{"compound": "GaAlNP", "space_group": "R3m, no. 160", "method": "PBE+D4", "density of states within about 0.2 eV of the Fermi level [states/eV per atom]": 0.157, "mean Fermi velocity [10⁵ m/s]": 4.772}
{"compound": "Ta3Nb2", "space_group": "C2/m", "system": "(001) surface, 15.4 Å film", "method": "DFT-PBE", "density of states within about 0.2 eV of the Fermi level [states/eV per atom]": 1.141}
{"compound": "CoPd", "space_group": "R-3m, no. 166", "system": "(11-20)-oriented surface, slab thickness = 6.6 Å", "method": "DFT-PBEsol", "density of states within about 0.2 eV of the Fermi level [states/eV per atom]": 1.260, "spin polarisation near the Fermi level [%]": -73.39, "largest spin moment on one atom [μB]": 1.986}
{"compound": "TiSbSe2Te2", "space_group": "Pm, no. 6", "method": "DFT-PBE", "density of states within about 0.2 eV of the Fermi level [states/eV per atom]": 0.376}
{"compound": "ordered AlSb0.5As0.5", "space_group": "P4mm, no. 99", "system": "ultrathin sheet, 3-layer-thick film", "method": "PBE+D3(BJ)", "density of states within about 0.2 eV of the Fermi level [states/eV per atom]": 0.091}
{"compound": "ordered WGe0.5Si1.5", "space_group": "Amm2, no. 38", "system": "(010)-oriented surface, slab thickness = 9.1 Å", "method": "DFT (LDA)", "remark": "doubtful", "density of states within about 0.2 eV of the Fermi level [states/eV per atom]": 0.495}
{"compound": "Fe4Co", "space_group": "C2/m, no. 12", "system": "(100)-oriented surface, slab thickness = 10.4 Å", "method": "DFT-PBE", "remark": "doubtful", "density of states within about 0.2 eV of the Fermi level [states/eV per atom]": 1.916}
{"compound": "BiMoN3", "space_group": "P4mm, no. 99", "method": "rev-vdW-DF2", "density of states within about 0.2 eV of the Fermi level [states/eV per atom]": 0.130}